Calculated properties

Si(100)-(2×1), with one H on each dimer atom, carrying the product of Si-H* + Mo(NMe2)4 → Si-Mo(NMe2)3* + HNMe2, reaction Mo(NMe2)3* + H2 → MoH(NMe2)2* + HNMe2, 10 Pa gas pressure, 1.18 nm² cell by transition-state theory on optB88-vdW//r²SCAN+rVV10 (remark: not checked against measurements; the precursor's own reaction is doubtful) → E_a for desorption of the gaseous product (Arrhenius, 250 °C) 0.61 eV, log10 of the rate coefficient for desorption of the gaseous product in s⁻¹ at 250 °C 11.3
amorphous Al2O3 with 7.2 F per nm², reaction F* + Hf(MeCp)2Me(OMe) → OMe* + Hf(MeCp)2MeF (Hf(MeCp)2Me(OMe) = methoxo(methyl)bis(methylcyclopentadienyl)hafnium), 2.22 nm² cell, gas at 10 Pa by transition-state theory on optB88-vdW//r²SCAN+rVV10 (remark: not checked against measurements; one patch of a glass that a learned potential made; the slab has a lower form) → E_a for desorption of the gaseous product (Arrhenius, 250 °C) 1.26 eV, log10 of the rate coefficient for desorption of the gaseous product in s⁻¹ at 250 °C 7.1
aminated monoclinic HfO2(001), with 3.8 bridging NH2 and 3.8 bridging OH per nm², reaction O-H* + Ru(EtCp)2 → O-Ru(EtCp)* + EtCpH (Ru(EtCp)2 = bis(ethylcyclopentadienyl)ruthenium), 1.06 nm² cell, gas at 10 Pa by transition-state theory on optB88-vdW//r²SCAN+rVV10 (remark: not checked against measurements; the slab has a lower form) → E_a for desorption of the gaseous product (Arrhenius, 250 °C) 0.86 eV, log10 of the rate coefficient for desorption of the gaseous product in s⁻¹ at 250 °C 10.3
bare Mo(110), reaction C2F3O* + H2 → C2HF3O + H* at a full inhibitor layer of CF3COOH (bound by CF3COOH → C2OF3* + O* + ½ H2; 3.9 per nm²), 1.54 nm² cell, gas at 10 Pa by transition-state theory on optB88-vdW//r²SCAN+rVV10 (remark: r2SCAN+rVV10 missed its lab check on layers' densities and losses) → E_a for desorption of the gaseous product (Arrhenius, 250 °C) 1.67 eV, log10 of the rate coefficient for desorption of the gaseous product in s⁻¹ at 250 °C 2.8
wz-CoO(0001) with 5.7 bridging OH nm⁻², as a model of the native oxide on cobalt, reaction C3H9OSi* + H2O → C3H10OSi + OH* at a full inhibitor layer of (dimethylamino)trimethylsilane (bound by SiMe3(NMe2) + H* → SiC3H9* + C2H7N; 2.8 per nm²), 10 Pa gas pressure, 1.40 nm² cell by transition-state theory on optB88-vdW//r²SCAN+rVV10 (remark: r2SCAN+rVV10 missed its lab check on layers' densities and losses; this method nearly closes the oxide's gap) → E_a for desorption of the gaseous product (Arrhenius, 250 °C) 1.03 eV, log10 of the rate coefficient for desorption of the gaseous product in s⁻¹ at 250 °C 8.9
bare TiN(100), reaction C8H17S* + H2 → OctSH + H* at a full inhibitor layer of 1-octanethiol (bound by OctSH → C8H17S* + ½ H2; 5.6 per nm²), 1.78 nm² cell, gas at 10 Pa by transition-state theory on rev-vdW-DF2//r²SCAN+rVV10 (remark: r2SCAN+rVV10 missed its lab check on layers' densities and losses) → E_a for desorption of the gaseous product (Arrhenius, 250 °C) 1.18 eV, log10 of the rate coefficient for desorption of the gaseous product in s⁻¹ at 250 °C 9.7
non-crystalline TiO₂ with 4.1 surface OH groups per square nanometer, reaction Ru(cymene)(chd) → Ru(cymene)* + chd (Ru(cymene)(chd) = (1,3-cyclohexadiene)(p-cymene)ruthenium), 10 Pa gas pressure, 1.46 nm² cell by transition-state theory on rev-vdW-DF2//r²SCAN+rVV10 (remark: not checked against measurements; one patch of a glass that a learned potential made) → E_a for desorption of the gaseous product (Arrhenius, 250 °C) 0.61 eV, log10 of the rate coefficient for desorption of the gaseous product in s⁻¹ at 250 °C 10.8
non-crystalline InGaZnO₄ with 6.9 surface OH groups per square nanometer, reaction O-H* + MoF6 → O-MoF5* + HF (with that O pulled off the surface in the product's settled form), 10 Pa gas pressure, 1.16 nm² cell by transition-state theory on optB88-vdW//r²SCAN+rVV10 (remark: not checked against measurements; a lower, reacted state exists; one patch of a glass that a learned potential made; other bonds change too; the slab has a lower form; with estimated vibrations) → E_a for desorption of the gaseous product (Arrhenius, 250 °C) 0.87 eV, log10 of the rate coefficient for desorption of the gaseous product in s⁻¹ at 250 °C 8.0
amorphous WO₃ with 4.1 OH/nm² (model of the native oxide on W), reaction O-H* + Ru(EtCp)(dmpd) → O-Ru(EtCp)* + Hdmpd (Ru(EtCp)(dmpd) = (2,4-dimethylpentadienyl)(ethylcyclopentadienyl)ruthenium), 10 Pa gas pressure, 1.46 nm² cell by transition-state theory on optB88-vdW//r²SCAN+rVV10 (remark: not checked against measurements; one patch of a glass that a learned potential made) → E_a for desorption of the gaseous product (Arrhenius, 250 °C) 1.26 eV, log10 of the rate coefficient for desorption of the gaseous product in s⁻¹ at 250 °C 8.1
O-Ru(dmpd)*-decorated amorphous Ta₂O₅ (4.7 OH per nm²), made by O-H* + Ru(dmpd)2 → O-Ru(dmpd)* + Hdmpd, reaction Ru(dmpd)* + H2 → RuH* + Hdmpd, 10 Pa gas pressure, 1.27 nm² cell by transition-state theory on ωB97M-V//r²SCAN+rVV10 (remark: not checked against measurements; one patch of a glass that a learned potential made; the precursor's own reaction is doubtful; the reference surface relaxed to a lower form; the slab has a lower form) → E_a for desorption of the gaseous product (Arrhenius, 250 °C) 3.27 eV, log10 of the rate coefficient for desorption of the gaseous product in s⁻¹ at 250 °C -11.3
clean (111) facet of Cu, reaction C4H9S* + H2 → Et2S + H* at a full inhibitor layer of diethyl sulfide (bound by Et2S → C4H9S* + ½ H2; 2.7 per nm²), 10 Pa gas pressure, 1.48 nm² cell by transition-state theory on r²SCAN+rVV10 (remark: this method missed its lab check on layers' densities and losses; other bonds change too) → E_a for desorption of the gaseous product (Arrhenius, 250 °C) 0.76 eV, log10 of the prefactor of desorption of the gaseous product in s⁻¹ at 250 °C 17.6, log10 of the rate coefficient for desorption of the gaseous product in s⁻¹ at 250 °C 10.3
clean C54-TiSi₂(001) surface, reaction C4H10O3P* + H2O → BuPO3H2 + OH* at a full inhibitor layer of butylphosphonic acid (bound by BuPO3H2 → PC4H10O3* + H*; 3.8 per nm²), 10 Pa gas pressure, 1.57 nm² cell by transition-state theory on r²SCAN+rVV10 (remark: this method missed its lab check on layers' densities and losses; the slab has a lower form) → E_a for desorption of the gaseous product (Arrhenius, 250 °C) 2.84 eV, log10 of the prefactor of desorption of the gaseous product in s⁻¹ at 250 °C 20.8, log10 of the rate coefficient for desorption of the gaseous product in s⁻¹ at 250 °C -6.5
clean (110) facet of W, reaction C4H11O3Si* + H2 → Si(nBu)(OH)3 + H* at a full inhibitor layer of butyltrihydroxysilane (bound by Si(nBu)(OH)3 → SiC4H11O3* + ½ H2; 5.4 per nm²), 10 Pa gas pressure, 1.48 nm² cell by transition-state theory on rev-vdW-DF2//r²SCAN+rVV10 (remark: r2SCAN+rVV10 missed its lab check on layers' densities and losses; may be too slow, as its settled product isn't used) → E_a for desorption of the gaseous product (Arrhenius, 250 °C) 1.03 eV, log10 of the rate coefficient for desorption of the gaseous product in s⁻¹ at 250 °C 12.5
amorphous SiO2 with 4.1 OH per nm², reaction O-H* + Mo(MeCp)(CO)2(NO) → O-Mo(CO)2(NO)* + MeCpH (Mo(MeCp)(CO)2(NO) = dicarbonyl(methylcyclopentadienyl)(nitrosyl)molybdenum) at a full inhibitor layer of bis(dimethylamino)dimethylsilane (bound by SiMe2(NMe2)2 + H* → SiC4H12N* + C2H7N; 2.1 per nm²), less one molecule per cell,, 1.45 nm² cell, gas at 10 Pa by transition-state theory on ωB97M-V//r²SCAN+rVV10 (remark: not checked against measurements; one patch of a glass that a learned potential made; the reference layer relaxed to a lower form; the slab has a lower form; with estimated vibrations) → E_a for desorption of the gaseous product (Arrhenius, 250 °C) 1.18 eV, log10 of the rate coefficient for desorption of the gaseous product in s⁻¹ at 250 °C 6.3
amorphous MoO₃ surface bearing 4.1 OH groups per square nanometer, a model of the native oxide on Mo metal, reaction [C2H5O]* + MoO2Cl2 → Cl* + [C2H5O]MoO2Cl at a full inhibitor layer of ethanol (bound by EtOH + OH* → C2H5O* + H2O; 3.4 per nm²), less one molecule per cell,, 10 Pa gas pressure, 1.46 nm² cell by transition-state theory on ωB97M-V//r²SCAN+rVV10 (remark: not checked against measurements; in the adsorbed product the ligand only bridges to the surface; one patch of a glass that a learned potential made; with estimated vibrations) → E_a for desorption of the gaseous product (Arrhenius, 400 °C) 1.03 eV, log10 of the rate coefficient for desorption of the gaseous product in s⁻¹ at 400 °C 11.6
clean (0001) facet of Ru, reaction C5H7N2* + H2 → IMe + H* at a full inhibitor layer of 1,3-dimethylimidazol-2-ylidene (bound by IMe → C5H7N2* + ½ H2; 3.8 per nm²), 10 Pa gas pressure, 1.57 nm² cell by transition-state theory on rev-vdW-DF2//r²SCAN+rVV10 (remark: r2SCAN+rVV10 missed its lab check on layers' densities and losses) → E_a for desorption of the gaseous product (Arrhenius, 250 °C) 1.44 eV, log10 of the rate coefficient for desorption of the gaseous product in s⁻¹ at 250 °C 5.6
hydroxylated m-ZrO₂(-111) slab carrying 4.5 bridging OH per nm², reaction Ru(cymene)(chd) → Ru(cymene)* + chd (Ru(cymene)(chd) = (1,3-cyclohexadiene)(p-cymene)ruthenium), 10 Pa gas pressure, 1.33 nm² cell by transition-state theory on rev-vdW-DF2//r²SCAN+rVV10 (remark: not checked against measurements; other bonds change too) → E_a for desorption of the gaseous product (Arrhenius, 250 °C) 0.45 eV, log10 of the rate coefficient for desorption of the gaseous product in s⁻¹ at 250 °C 11.9
a-Si₃N₄ with 4.3 NH₂/nm² and 4.3 NH/nm², reaction N-H* + HfCl4 → N-HfCl3* + HCl at a full inhibitor layer of (3-aminopropyl)triethoxysilane (bound by APTES → SiC9H22NO3* + H*; 1.7 per nm²), less one molecule per cell,, 10 Pa gas pressure, 1.16 nm² cell by transition-state theory on HSE06-D3(BJ)//r²SCAN+rVV10 (remark: not checked against measurements; its edge-sharing tetrahedra may be unusually reactive; one patch of a glass that a learned potential made; the separated products may be too high; the slab has a lower form; with estimated vibrations) → E_a for desorption of the gaseous product (Arrhenius, 250 °C) 0.68 eV, log10 of the rate coefficient for desorption of the gaseous product in s⁻¹ at 250 °C 9.2
fully H-covered 4H-SiC(0001) with one adatom on each top Si site, reaction Ru(PhEt)(Et-chd) → Ru(PhEt)* + Et-chd (Ru(PhEt)(Et-chd) = (1-ethyl-1,4-cyclohexadiene)(ethylbenzene)ruthenium), 10 Pa gas pressure, 0.98 nm² cell by transition-state theory on HSE06-D3(BJ)//r²SCAN+rVV10 (remark: not checked against measurements; on the hexagonally stacked one of this polytype's two terraces) → E_a for desorption of the gaseous product (Arrhenius, 250 °C) 0.46 eV, log10 of the rate coefficient for desorption of the gaseous product in s⁻¹ at 250 °C 12.2
hydroxylated wz-ZnO(0001) slab with a bridging OH surface density of 5.6 nm⁻², reaction O-H* + MoF6 → O-MoF5* + HF (with that O pulled off the surface in the product's settled form), 10 Pa gas pressure, 1.08 nm² cell by transition-state theory on optB88-vdW//r²SCAN+rVV10 (remark: not checked against measurements; the polar slab has an unscreened field) → E_a for desorption of the gaseous product (Arrhenius, 250 °C) 0.51 eV, log10 of the rate coefficient for desorption of the gaseous product in s⁻¹ at 250 °C 10.4
Cu2O(100) with 5.6 bridging OH per nm² (a model of copper's native oxide), carrying the product of O-H* + MoF6 → O-MoF5* + HF, reaction MoF5* + H2 → MoHF4* + HF, 1.43 nm² cell, gas at 10 Pa by transition-state theory on rev-vdW-DF2//r²SCAN+rVV10 (remark: not checked against measurements; other bonds change too; the precursor's own reaction is doubtful) → E_a for desorption of the gaseous product (Arrhenius, 250 °C) 0.70 eV, log10 of the rate coefficient for desorption of the gaseous product in s⁻¹ at 250 °C 8.8
rutile SnO₂(110) terminated by 4.7 terminal and 4.7 bridging OH groups per nm², reaction Ru(tmm)(CO)3 → Ru(tmm)(CO)2* + CO (Ru(tmm)(CO)3 = tricarbonyl(trimethylenemethane)ruthenium) at a full inhibitor layer of (dimethylamino)trimethylsilane (bound by SiMe3(NMe2) + H* → SiC3H9* + C2H7N; 2.3 per nm²), less one molecule per cell,, 10 Pa gas pressure, 1.29 nm² cell by transition-state theory on r²SCAN+rVV10 (remark: not checked against measurements; sensitive to the slab's thickness; with estimated vibrations) → E_a for desorption of the gaseous product (Arrhenius, 250 °C) 0.06 eV, log10 of the prefactor of desorption of the gaseous product in s⁻¹ at 250 °C 13.2, log10 of the rate coefficient for desorption of the gaseous product in s⁻¹ at 250 °C 12.6